r²SCAN predicts that BaSrMg10Ni4 (C2/m) has a formation enthalpy of -0.05 eV per atom.
GGA-PBEsol gives tetragonal Ta₄NiP (tantalum nickel phosphide) (P4/mcc) a formation enthalpy of -0.52 eV per atom.
MACE-MPA-0 (machine-learned potential) predicts that monoclinic ZrVTe₄ (zirconium vanadium telluride) (P2/m) (remark: doubtful: it includes the strain energy of another functional's geometry) has a formation enthalpy of -0.58 eV per atom.
LDA predicts that NbWNi2Ge2 (Pmn21) (remark: doubtful: it includes the strain energy of another functional's geometry) has a formation enthalpy of -0.35 eV per atom.
LDA gives monoclinic ordered Hf₀.₄Zr₀.₆Se₁.₄Te₀.₆ (Cm) (remark: doubtful: it includes the strain energy of another functional's geometry) a formation enthalpy of -1.17 eV per atom.
r2SCAN+SOC gives trigonal Ac₂S₂Te (P3̄m1) a formation enthalpy of -2.39 eV per atom.
PBEsol+D3(BJ) predicts that tetragonal ordered Ba₀.₂₅Sr₀.₇₅S (P4/mmm) (remark: doubtful: it includes the strain energy of another functional's geometry) has a formation enthalpy of -2.46 eV per atom.
GGA-PBEsol predicts that hexagonal Ca₃As₂P (P6̄2m) has a formation enthalpy of -1.10 eV per atom.
MACE-MPA-0 (machine-learned potential) predicts that orthorhombic Ti₄Ru₂Fe₄Ir₂ZnGa₃ (Fmm2) has a formation enthalpy of -0.48 eV per atom.
HSE gives BaSrUNiO6 (F-43m) a formation enthalpy of -2.88 eV per atom.
r2SCAN+D3(BJ) gives monoclinic SbSeS (Cm) a formation enthalpy of -0.28 eV per atom.
optB86b-vdW predicts that monoclinic Bi₂In₂Sb₂Se₉ (C2/m) (remark: doubtful: it includes the strain energy of another functional's geometry) has a formation enthalpy of -0.38 eV per atom.
r²SCAN predicts that tetragonal TiVAs (titanium vanadium arsenide) (P4/nmm) has a formation enthalpy of -0.86 eV per atom.
SCAN gives hexagonal Y₃IrCuNiAl₃ (P6̄) (remark: doubtful: it includes the strain energy of another functional's geometry) a formation enthalpy of -0.75 eV per atom.
GGA-PBEsol predicts that orthorhombic ordered Ba₀.₅Sr₀.₅O (Cmmm) has a formation enthalpy of -2.61 eV per atom.
r²SCAN gives IrF4 (Fdd2) a formation enthalpy of -1.58 eV per atom.
r2SCAN+D3(BJ)-ATM gives monoclinic BiIn₂Sb₃Te₉ (Cm) (remark: doubtful: it includes the strain energy of another functional's geometry) a formation enthalpy of -0.23 eV per atom.
PET-OMat-S (machine-learned potential) predicts that orthorhombic ordered Mo₀.₂₅W₀.₇₅Pt₂ (Immm) has a formation enthalpy of -0.17 eV per atom.
GGA-PBEsol gives monoclinic Ba-Sn-Bi compound Ba₂SnBi₂ (C2/m) a formation enthalpy of -0.71 eV per atom.
r²SCAN predicts that rhombohedral ordered Cd₀.₈Hg₀.₂Se₀.₄Te₀.₆ (R3m) has a formation enthalpy of -0.54 eV per atom.
LDA predicts that orthorhombic Ca-Ir-In compound CaIrIn₄ (Pmma) has a formation enthalpy of -0.40 eV per atom.
GGA-PBEsol gives monoclinic AgZn₂GaTe₄ (silver zinc gallium telluride) (Pm) a formation enthalpy of -0.26 eV per atom.
SevenNet-l3i5 (machine-learned potential) predicts that orthorhombic Mg-Cd-Ga compound MgCd₃Ga₅ (Fmm2) (remark: doubtful: it relaxed to a cell whose proportions differ from the given one's by over 8%) has a formation enthalpy of 0.01 eV per atom.
PET-OMat-S (machine-learned potential) predicts that orthorhombic V-Fe-Pb compound VFe₂Pb₃ (Cmmm) has a formation enthalpy of 0.35 eV per atom.
GGA-PBEsol gives monoclinic ThZr₂O₆ (thorium zirconium oxide) (C2/m) a formation enthalpy of -3.59 eV per atom.
HSE gives tetragonal Pt-Cu compound PtCu₈ (I4/mmm) (remark: doubtful: it includes the strain energy of another functional's geometry) a formation enthalpy of -0.08 eV per atom.
MACE-MPA-0 (machine-learned potential) predicts that baryte (BaSO₄) has a formation enthalpy of -2.42 eV per atom. Experimentally, it has a formation enthalpy of -1473.2 kJ/mol, or -2.5448 eV/atom (298 K).
PET-OMat-S (machine-learned potential) predicts that tetragonal Mn-Ni-Zn compound MnNiZn₆ (P4/mmm) has a formation enthalpy of -0.10 eV per atom.
LAK predicts that Hf3Zr3GaBi2 (P-62m) (remark: doubtful: it includes the strain energy of another functional's geometry) has a formation enthalpy of -0.36 eV per atom.
PET-OMAD-S (machine-learned potential) gives Zr5Ru (P4/mmm) a formation enthalpy of -0.19 eV per atom.
r²SCAN gives rhombohedral Fe-Pt compound Fe₇Pt₆ (R3̄m) (remark: doubtful: it includes the strain energy of another functional's geometry) a formation enthalpy of -0.18 eV per atom.
r2SCAN+rVV10 predicts that a nanosheet of monoclinic Bi₂OS₂ (C2/m) (1L) (remark: doubtful: it includes the strain energy of another functional's geometry) has a formation enthalpy of -0.66 eV per atom.